Computed values

polar orthorhombic HfO2 (Pca2_1), Si_Hf-Y_Hf pair, charge 0, spin 1/2, about C1 symmetry, nucleus: Hf with 7 O at 1.99 to 2.24 Å, 1.99 Å from the atom with the most spin by r2SCAN on HSE06 geometries (remark: a lower, rearranged state exists; the electron may be partly the host's own; the isotropic part lacks core polarization) -> isotropic ¹⁷⁷Hf hyperfine coupling a -22.5 MHz, axial ¹⁷⁷Hf hyperfine coupling b (A∥ = a + 2b) -0.64 MHz